Computed values

Task: estimate the PBEsol result for a single adatom of Ru on Ta(110) with one quarter of its top-layer sites taken by Ag (remark: the same calculation in r2SCAN+rVV10 missed its lab check on metal adatoms; the added element's arrangement is assumed).
Answer: adsorption energy from the free atom (negative if bound) -7.307 eV

Q: What does DD-PBE0 on HSE06 geometries give for O_{i}–H_{i} in sapphire (aluminum(III) oxide) (charge 0, spin 1/2, about C1 symmetry, nucleus: H with 1 O at 1.00 Å, part of the defect, 2.29 Å from the atom with the most spin) (remark: this charge is never the stable one)?
A: The isotropic ¹H hyperfine coupling a is -21.6 MHz, the axial ¹H hyperfine coupling b (A∥ = a + 2b) is 18.6 MHz and the net spin on the atom (in its Voronoi cell) is 0.009 electrons.

Q: What does binary-encounter-Bethe (BEB) theory on Hartree-Fock orbitals with an ωB97M-V threshold give for gaseous Pt(CO) (name: carbonylplatinum) (remark: not checked against measurements; its ionization threshold is unsure; Hartree-Fock's electronic state may differ from DFT's)?
A: The total electron-impact ionization cross section at 10 eV is 0.140 Å², the total electron-impact ionization cross section at 12 eV is 0.754 Å², the total electron-impact ionization cross section at 15 eV is 2.00 Å², the total electron-impact ionization cross section at 20 eV is 3.81 Å², the total electron-impact ionization cross section at 30 eV is 6.47 Å² and the total electron-impact ionization cross section at 50 eV is 8.65 Å².

Q: What does PBEsol on r2SCAN geometries give for the ISF lying in the (111) plane of aluminium antimonide (space group No. 216) (p = 2×10²⁰ cm⁻³) (remark: not checked against measurements)?
A: The fault energy is 21.0 mJ/m².

Q: What does HSE06 give for monoclinic P21/c ZrO2 with 3.12% Ge substitution on the cation sublattice and 3.12% uncompensated vacancies on the O sublattice (fully relaxed Zr31GeO62 supercell, one special quasi-random structure) (remark: not checked against measurements)?
A: The mean static permittivity (at fixed strain) is 19.1, the mean optical permittivity is 4.69, the lowest principal static permittivity (at fixed strain) is 16.4, the middle principal static permittivity (at fixed strain) is 19.6 and the highest principal static permittivity (at fixed strain) is 21.4.

Task: estimate the ωB97M-V without VV10//ωB97X-D3(BJ) result for gaseous W(CO)4(N2) (name: tetracarbonyl(dinitrogen)tungsten) (remark: not checked against measurements).
Answer: mean static electronic polarizability 19.8 Å³

Task: estimate the transition-state theory on HSE06-D3(BJ)//r2SCAN+rVV10 result for the reaction OH* + H2 → H* + H2O on Cu native-oxide surrogate, Cu2O(100) with 5.6 bridging OH per square nanometer (supercell area 1.43 nm², p_gas = 10 Pa) (remark: r2SCAN+rVV10 missed its lab check on barriers).
Answer: Arrhenius activation energy of the reaction from the adsorbed state (250 °C) 1.05 eV, log10 of the rate constant of the reaction from the adsorbed state in s⁻¹ (250 °C) 0.4, log10 of the reverse rate constant in s⁻¹ (250 °C) 9.8 and log10 of the reaction probability per collision (250 °C) -11.7

Q: What does RPBE-D3//r2SCAN+rVV10 give for AlMe3 adsorbed on a free monolayer of WS2 (coverage 0.72 per nm², intact) (remark: not checked against measurements)?
A: The adsorption energy (against half a free Al2Me6 molecule) is -0.19 eV.

Task: estimate the HSE06 on r2SCAN geometries result for an H atom (neighbours In at 1.78 Å (which has 4 O), Zn at 1.89 Å (3 O); nearest O at 2.44 and 2.50 Å) at an O vacancy holding one H (charge 0; as H on metal; the missing O was bonded to 2 In, 1 Ga and 1 Zn; nearest metals In at 1.9 Å, Zn at 2.0 Å, Ga at 2.6 Å, In at 2.6 Å and Zn at 3.0 Å) in amorphous In-Ga-Zn oxide (In:Ga:Zn = 1:3:6) (remark: a learned potential made the glass; this form is never the stable one in HSE06).
Answer: net s spin on the atom (in its PAW sphere) 0.003 electrons

Task: estimate the PBEsol ΔSCF on r2SCAN+rVV10 geometries result for an Al atom (in C4H10AlO4; bonded to 2 O, and to 2 O of the surface) of the adsorbed product of the step O-AlMe(OiPr)* + O3 → O-Al(OiPr)(OOOMe)* (earlier: AlMe2(OiPr) monomer binds at O-H and loses Me as CH4) on α-cristobalite SiO2(101) surface with 4.9 single silanol groups per nm² (surface coverage 0.61 nm⁻²) (remark: not checked against measurements; the product may have lower forms).
Answer: core-level Al 2p3/2 binding-energy shift (relative to Al bonded to O and 2 C in gaseous AlMe2(OiPr)) 0.71 eV

Q: What does optB88-vdW//rev-vdW-DF2 give for adsorbed SiH3OCH(CH2N(CH3)2)(CH3) on the (111) surface of copper (remark: the same calculation in rev-vdW-DF2 missed its lab check on binding energies; some starts fell apart, so it may be short-lived)?
A: The harmonic free energy of adsorption at 10 Pa (200 °C) is 0.46 eV, the harmonic free energy of adsorption at 10 Pa (300 °C) is 0.71 eV and the harmonic free energy of adsorption at 10 Pa (400 °C) is 0.96 eV.

Task: estimate the a collision-limit estimate on ωB97M-V//PBE0-D3(BJ) result for the gas-phase reaction BH2(SiH3) → BH2 + SiH3 (remark: not checked against measurements).
Answer: log10 of an upper bound on the high-pressure rate constant in s⁻¹ (200 °C) -23.0, log10 of an upper bound on the high-pressure rate constant in s⁻¹ (300 °C) -15.9 and log10 of an upper bound on the high-pressure rate constant in s⁻¹ (400 °C) -11.0

Task: estimate the PBE0-D3(BJ)//ωB97X-D3(BJ) result for the gas-phase ion-pair formation e⁻ + MnMe(CO)3 → MnMe(CO)2⁻ + CO⁺ + e⁻ (remark: not checked against measurements; the double hybrid and the other functionals disagree; a ground state's spin is unsure).
Answer: thermochemical threshold energy at 0 K 13.38 eV

Q: What does r2SCAN-D4//ωB97X-D3(BJ) give for the gas-phase dissociative electron attachment e⁻ + O3 → O2 + O⁻ (parent molecule: ozone) (remark: not checked against measurements)?
A: The thermochemical threshold energy at 0 K is -0.60 eV.

Q: What does rev-vdW-DF2 give for the reaction CH3CNCH2* → CH3CNCH* + H* on Al/Ir-terminated IrAl(110) (remark: this method missed its lab check)?
A: The activation barrier from the adsorbed reactant is 0.46 eV.

Task: estimate the HISS result for N_O with added H near the a-Al2O3/a-InGaZn4O7 interface (6.4 angstroms inside the InGaZn4O7 (amorphous) from interface 1) (remark: one site in one model; a metastable level in HSE06; includes a wider rearrangement of the stack; its depth differs with its charge; the same calculation in HSE06 missed its lab check).
Answer: transition level above valence band of amorphous InGaZn4O7 (+3/+2) 1.95 eV

Q: What does LAK ΔSCF on r2SCAN geometries give for the metal atom (of those within 4 Å) whose 1s level changes most at an O vacancy (charge +2) in amorphous In-Zn-O with In:Zn = 1:2 (remark: not checked against measurements; a learned potential made the glass; without the cell's charged background, about 0.2 eV higher per unit of positive charge; some sites aren't minima in HSE06; some sites include a lasting rearrangement of the glass)?
A: The core-level In 3d binding-energy shift (relative to its element's mean in the defect-free film, mean over 4 sites where that is In) is 0.38 eV, the core-level In 3d binding-energy shift (relative to its element's mean in the defect-free film, lowest of 4 sites where that is In) is 0.23 eV and the core-level In 3d binding-energy shift (relative to its element's mean in the defect-free film, highest of 4 sites where that is In) is 0.54 eV.

Q: What does PBEsol give for Co at a (11-21)[1-100] STGB in hcp Ru (on Ru sites, solute coverage 2.39 atoms/nm²) (remark: the functionals differ on the solute's moment)?
A: The magnetic moment of the Co solute is 0.81 μB.

Q: What does optB88-vdW//rev-vdW-DF2 give for the transfer of (CH3)3CNH from adsorbed Mo((CH3)3CNH)(NH2) to the Mo/N-terminated β-Mo2N(001) surface to leave adsorbed Mo(NH2) (remark: the same calculation in rev-vdW-DF2 missed its lab check; the program warned about an electronic state)?
A: The activation barrier from the adsorbed reactant is 1.08 eV.

Task: estimate the HSE06 ΔSCF result for a Ga atom (bonded to 1 H at 1.55 Å, 1 O at 1.91 Å and 2 As at 2.46 to 2.58 Å; 0.5 Å into the In0.5Ga0.5As from the interface) in a stack of Al2O3 on cation-terminated In0.5Ga0.5As(001) (remark: atoms' shifts narrowly missed their lab check; one small model of the interface; the alloy is an ordered stand-in).
Answer: core-level Ga 2p binding-energy shift (relative to the mean line inside the In0.5Ga0.5As) 0.02 eV

Task: estimate the HSE06//r2SCAN+rVV10 result for the removal of one surface atom as H2O(g) on initially clean amorphous InGaZnO4 after adsorption of 12.0 HF/nm² (1.16 nm² slab cell) (remark: not checked against measurements; a rebuilt layer, which a real surface needn't reach; an upper bound; one patch of a glass that a learned potential made).
Answer: removal energy (at the easiest site found, with any ligands taken from the surface) 0.85 eV

Task: estimate the r2SCAN result for O_{i}–H_{i} in 4H-carborundum (space group No. 186) (4H polytype, charge +1, Cs symmetry, local vibrational mode: the highest of 7, mainly a stretch of C-H).
Answer: harmonic wavenumber 3038 cm-1, harmonic wavenumber (D in place of the defect's H) 2224 cm-1 and harmonic wavenumber (¹³C in place of ¹²C at a C 1.09 Å from the defect's H) 3030 cm-1

Q: What does ωB97M-V//ωB97X-D3(BJ) give for the gas-phase ion-pair formation e⁻ + GeF(NH2)3 → Ge(NH2)3⁺ + F⁻ + e⁻ (remark: not checked against measurements)?
A: The thermochemical threshold energy at 0 K is 8.30 eV.

Task: estimate the ωB97X-D3(BJ) result for gaseous GeF2(NH2)2⁻ (doublet, anion of: diaminodifluorogermane).
Answer: Ge-F distance (center to ligand) 1.894 Å, shortest Ge-N distance (center to ligand) 1.870 Å, longest Ge-N distance (center to ligand) 1.883 Å, F-Ge-F angle 173 degrees, F-Ge-N angle 92 degrees and N-Ge-N angle 113 degrees